{"formula": "Sr4Ta6O19", "sg": "I23", "case": "gap: HSE06, wavelength: 589, thickness: 500", "xc": "r2SCAN meta-GGA", "calculated Kane energy at the minimum direct band gap [eV]": 0.00}
{"formula": "Pt2BaO6", "sg": "P-31m, #162", "xc": "r2SCAN meta-GGA", "formation energy [eV/atom]": -1.15}
{"formula": "Mn2CdCl6", "sg": "P-31m, #162", "xc": "r2SCAN+rVV10", "mass per unit volume [g/cm3]": 3.45, "energy above the convex hull of competing phases [meV atom⁻¹]": 5, "cohesive energy of the solid [eV/atom]": 3.36}
{"formula": "In2Ir4EuGe4", "sg": "I-42m, #121", "xc": "r2SCAN meta-GGA", "shear modulus of elasticity [GPa]": 82, "elastic modulus [GPa]": 208}
{"formula": "Al2Zr4S", "sg": "C2/m, #12", "xc": "phonons alone in r2SCAN, at 300 K", "electron mean free path λ at 300 K (r2SCAN, with any SOC correction) [nm]": 4.1, "resistivity due to phonon scattering at 300 K, calculated with the r2SCAN functional and any correction for spin-orbit interaction [micro-ohm cm]": 42.74}
{"formula": "Al2Ti6O", "sg": "Fm-3m, #225", "xc": "r2SCAN meta-GGA", "net magnetization [μB/atom]": 0.00}
{"formula": "Sr3CrN3", "sg": "P63/m", "xc": "r2SCAN meta-GGA", "volume [Å³/atom]": 19.5}
{"formula": "SnMn2S4", "sg": "Pnma, #62", "xc": "r2SCAN meta-GGA", "volume [Å³/atom]": 21.5}
{"formula": "distrontium nitride", "sg": "R-3m, #166", "xc": "Meep, on r2SCAN", "wire-grid polarisation extinction ratio for 365 nm light [dB]": 10.4, "wire grid polarizer transmission (365 nm) [%]": 65}
{"formula": "Ta2InBiO8", "sg": "P2/c, #13", "xc": "r2SCAN+rVV10", "net magnetization [μB/atom]": 0.00}
{"formula": "HfVO4", "sg": "P2/c", "case": "temperature: 300, grain: 20", "xc": "r2SCAN+U", "four-phonon contribution to the total scattering rate of heat-carrying phonons at 300 K (BTE, r2SCAN+U) [%]": 4.0, "thermal-conductivity-weighted median phonon mean free path Λ_50 at 300 K (Boltzmann transport, r2SCAN with Hubbard U) [nm]": 39.3}
{"formula": "CrMn2I4Br2", "sg": "C2/m, #12", "xc": "r2SCAN meta-GGA", "largest site-resolved magnetic moment [μB]": 4.51, "saturation magnetization [T]": 0.00, "ferromagnetic stabilization energy relative to the lowest competing magnetic order [meV per magnetic atom]": -6}